DFT results

When B3 MgO (temperature: 600) is calculated with r2SCAN+rVV10, the lattice thermal conductivity along c at 600 K by the Boltzmann equation in r2SCAN is 59.22 W/(m K). When zinc-blende AlAs [No. 216] (temperature: 600) is calculated with r²SCAN, the lattice thermal conductivity along c at 600 K by the Boltzmann equation in r2SCAN is 40.67 W/(m K). When diamond cubic Si [No. 227] (temperature: 600) is calculated with r²SCAN, the lattice thermal conductivity along c at 600 K by the Boltzmann equation in r2SCAN is 67.38 W/(m K). We ran r2SCAN+rVV10 on cubic AlSb (temperature: 600) and found that its lattice thermal conductivity along c at 600 K by the Boltzmann equation in r2SCAN is 22.84 W/(m K). We ran r2SCAN+rVV10 on CsYCdSe3 [No. 63] (temperature: 600) and found that its lattice thermal conductivity along c at 600 K by the Boltzmann equation in r2SCAN is 0.74 W/(m K).